Simulation summary

We ran r²SCAN+rVV10 on an isolated Cu adatom on Mo(110) whose top layer contains Mg at a fraction of 1/4 (remark: the added element's arrangement is assumed) and found that its minimum adatom–Mo distance at the TS of the lowest-barrier hop is 2.34 angstrom, its vertical distance above the clean surface's outermost atom at the saddle of the minimum-barrier hop is 1.57 angstrom, its QTAIM (Bader) charge at the saddle point of the lowest-barrier hop is -0.41 e and its magnitude of the adatom's Hirshfeld magnetic moment (spin only) at the easiest hop's transition state is 0.00 Bohr magnetons.

When Mo adatom on Mo(1 ML)/W(110), pseudomorphic is calculated with r²SCAN+rVV10 (remark: the added element's arrangement is assumed), the minimum adatom–Mo distance at the TS of the lowest-barrier hop is 2.33 angstrom, the vertical distance above the clean surface's outermost atom at the saddle of the minimum-barrier hop is 1.83 angstrom, the QTAIM (Bader) charge at the saddle point of the lowest-barrier hop is -0.08 e and the magnitude of the adatom's Hirshfeld magnetic moment (spin only) at the easiest hop's transition state is 0.00 Bohr magnetons.

We ran r²SCAN+rVV10 on a single Ru adatom on a 1-ML pseudomorphic Mo overlayer on Ta(110) (remark: the added element's arrangement is assumed) and found that its minimum adatom–Mo distance at the TS of the lowest-barrier hop is 2.32 angstrom, its vertical distance above the clean surface's outermost atom at the saddle of the minimum-barrier hop is 1.74 angstrom, its QTAIM (Bader) charge at the saddle point of the lowest-barrier hop is -0.59 e and its magnitude of the adatom's Hirshfeld magnetic moment (spin only) at the easiest hop's transition state is 0.00 Bohr magnetons.

We ran rev-vdW-DF2 on a lone tantalum adatom on otherwise adsorbate-free β-Mo2N(001) (remark: the adatom is metastable, as it's lower once it enters or rearranges the surface) and found that its d_min(adatom–Mo) at the lowest-energy adsorption site is 2.57 angstrom, its adatom height at the lowest-energy site, relative to the outermost atom of the clean surface is 1.22 angstrom, its Bader charge at the preferred adsorption site is 0.27 e and its absolute Hirshfeld spin moment of the adatom at its most stable site is 0.00 Bohr magnetons.

When a single Co adatom on a 1-ML pseudomorphic Mo overlayer on Ru(0001) is calculated with r²SCAN+rVV10 (remark: functionals disagree on its spin; the added element's arrangement is assumed), the minimum adatom–Mo distance at the TS of the lowest-barrier hop is 2.50 angstrom, the vertical distance above the clean surface's outermost atom at the saddle of the minimum-barrier hop is 1.92 angstrom, the QTAIM (Bader) charge at the saddle point of the lowest-barrier hop is -0.11 e and the magnitude of the adatom's Hirshfeld magnetic moment (spin only) at the easiest hop's transition state is 2.19 Bohr magnetons.